Calculated properties

gaseous FeCp (name: (cyclopentadienyl)iron) was studied in binary-encounter-Bethe (BEB) theory on G0W0 levels//ωB97X-D3(BJ) (remark: not checked against measurements; a ground state's spin is unsure), where its total electron ionization cross section at 50 eV equals 14.8 Å², its total electron ionization cross section at 70 eV equals 15.6 Å², its total electron ionization cross section at 100 eV equals 15.2 Å², its total electron ionization cross section at 200 eV equals 12.4 Å², its total electron ionization cross section at 500 eV equals 7.58 Å² and its total electron ionization cross section at 1000 eV equals 4.68 Å².
gaseous CoCp(C2Me2)(CO) (name: (2-butyne)(carbonyl)(cyclopentadienyl)cobalt) was studied in binary-encounter-Bethe (BEB) theory on G0W0 levels//ωB97X-D3(BJ) (remark: not checked against measurements), where its total electron ionization cross section at 50 eV equals 27.7 Å², its total electron ionization cross section at 70 eV equals 29.8 Å², its total electron ionization cross section at 100 eV equals 29.6 Å², its total electron ionization cross section at 200 eV equals 24.5 Å², its total electron ionization cross section at 500 eV equals 15.0 Å² and its total electron ionization cross section at 1000 eV equals 9.29 Å².
gaseous Mo(CO)(NO) (name: carbonyl(nitrosyl)molybdenum) was studied in binary-encounter-Bethe (BEB) theory on G0W0 levels//ωB97X-D3(BJ) (remark: not checked against measurements; a ground state's spin is unsure), where its total electron ionization cross section at 50 eV equals 12.9 Å², its total electron ionization cross section at 70 eV equals 13.7 Å², its total electron ionization cross section at 100 eV equals 13.4 Å², its total electron ionization cross section at 200 eV equals 11.0 Å², its total electron ionization cross section at 500 eV equals 6.61 Å² and its total electron ionization cross section at 1000 eV equals 4.05 Å².
gaseous YH (name: yttrium monohydride) was studied in binary-encounter-Bethe (BEB) theory on G0W0 levels//ωB97X-D3(BJ) (remark: not checked against measurements), where its total electron ionization cross section at 50 eV equals 7.69 Å², its total electron ionization cross section at 70 eV equals 7.21 Å², its total electron ionization cross section at 100 eV equals 6.40 Å², its total electron ionization cross section at 200 eV equals 4.54 Å², its total electron ionization cross section at 500 eV equals 2.48 Å² and its total electron ionization cross section at 1000 eV equals 1.46 Å².